Computed values

Compound, Space group, Case, Method, Result
PBr3 (phosphorus(III) bromide), "P6_3, #173", +1% biaxial strain in the (0001) plane, r2SCAN+D3(BJ), perpendicular strain ε_⊥ along the (0001) normal -1.222 %
Sn3HfO8, "Pmmm, #47", +1.5% shear strain between [100] and [001], rev-vdW-DF2, effective mass of electrons 0.23 m_0